Simulation summary

hybrid DFT (HSE06) run on Cs2GeCl5Br (space group I4mm), +1.5% uniaxial strain along [001] finished: theoretical band gap = 3.3 eV
DFT (PBEsol) run on HgGaSe2 (space group I4/mcm), at 4 GPa finished: density of states within about 0.2 eV of the Fermi level = 0.384 states/eV per atom